Simulation summary

| compound | space group | case | functional | remark | result |
|---|---|---|---|---|---|
| Li3Pd2 | R-3m | - | PBEsol | - | net magnetic moment 0.00 μB/atom |
| Zn3In2O6 | R3m | - | r²SCAN | - | electronic permittivity 4.46; lowest optical vibration at Γ 54 cm⁻¹; highest vibration at Γ, with the longitudinal shift 742 cm⁻¹ |
| AgCu2AsSe4 | Pmn21 | temperature: 300 | Boltzmann equation in PET-MAD, on a structure that the potential relaxed and DFT didn't | - | share of the lattice thermal conductivity that is tunnelling between modes at 300 K by the Boltzmann equation in a learned potential 11 %; share of the heat-carrying phonons' scattering that is by four-phonon collisions at 300 K by the Boltzmann equation in a learned potential 17 %; free path beyond which half of the heat is carried at 300 K by the Boltzmann equation in a learned potential 33.3 nm |
| BaPb2F6 | I4/mmm | - | r²SCAN | - | static dielectric constant 30.4 |
| ScAgH | P4/nmm | - | phonons alone in r2SCAN, at 300 K | - | mean free path of electrons at 300 K in r2SCAN 10.3 nm |
| β-AgI | P63mc | - | at 0 K, r2SCAN | - | largest clamped Pockels coefficient r 5.13 pm/V; largest clamped n³r 51.0 pm/V; clamped n³r over the permittivity along the field in the best direction 7.77 pm/V |
| ThNb2Si2C | P4/mmm | - | r2SCAN+rVV10 | - | frequency of ⁹³Nb's highest NQR line 21.95 MHz |
| Ba2NCl | R-3m | - | r²SCAN | - | volume 27.8 Å³/atom |
| scandium thiophosphate | C2/m | - | r2SCAN+D4 | - | density 2.48 g/cm³; energy above competing phases 13 meV/atom |
| YTh | P4/mmm | - | r²SCAN | - | net magnetic moment 0.00 μB/atom |
| Ra2P2S6 | P-1 | - | r2SCAN+rVV10 | - | calculated least direct gap 3.14 eV |
| VSbO4 | C2/c | - | r2SCAN+rVV10 | - | net magnetic moment 0.00 μB/atom |
| Al2WO6 | P-31m | - | r²SCAN | without LO-TO splitting | highest zone-center phonon frequency 879 cm-1 |
| Na2BeI4 | P2_1 | - | r2SCAN+rVV10 | - | formation energy -1.08 eV/atom |
| TaPd2 | Immm | - | r²SCAN | - | width of the hyperbolic range of photon energy 0.00 eV; chroma C* 1; lightness L* 76; redness a* 1; yellowness b* 0.00; least plasma energy over polarisations 3.81 eV |
| NaI·2H2O | P-1 | - | the static χ⁽²⁾, static, by perturbation theory | - | largest static d for like polarisations 0.00 pm/V; powder-averaged static d 0.00 pm/V |
| Cs2ThCl6 | P-3m1 | - | HSE06 | - | calculated least direct gap 6.34 eV |
| dibarium nitride | R-3m | - | r²SCAN | - | phonon-limited resistivity at 300 K along the best direction in r2SCAN 48.94 μΩ cm; ratio of the highest to the lowest resistivity by direction in r2SCAN 21.76; phonon-limited resistivity at 77 K by Ziman's formula in r2SCAN 11.11 μΩ cm; rise of the phonon-limited resistivity with temperature at 300 K in r2SCAN 0.37 % per K; Drude lifetime of the electrons at 300 K 15.1 fs; plasma energy in r2SCAN 2.13 eV |
| Pb3Zn17S17 | P3m1 | - | r2SCAN, for the best-conducting or the mean polarisation | above a zero of ε1 at 1.33 eV that is too damped to count | energy of the lowest plasmon for the best-conducting or the mean polarisation 16.72 eV |
| Pb3TeSe2 | P-3m1 | - | r2SCAN+rVV10 | - | density 8.21 g/cm³; energy above competing phases 7 meV/atom; cohesive energy 3.47 eV/atom |
| Sn(TeO3)2 | P2_1 | wavelength: 1064 | crystal optics for second-harmonic generation (r2SCAN's bands, shifted to HSE06's gap) | - | walk-off of the best phase-matched direction at 1064 nm 4.3 degrees; birefringence at 1064 nm 0.141; shortest phase-matched harmonic 316 nm |
| Ca3Tl8O4 | P-3m1 | - | r²SCAN | - | density 9.09 g/cm³; energy above competing phases 21 meV/atom; cohesive energy 3.69 eV/atom; states at Fermi level 0.21 per eV per atom |
| MoCoB4 | P-6m2 | - | r2SCAN, at 300 K with vibrations | - | volume at 300 K with vibrations by r2SCAN 8.71 Å³ per atom |
| Cs2MnTe2 | Ibam | - | r2SCAN+rVV10 | - | mean electron effective mass 1.14 m_e |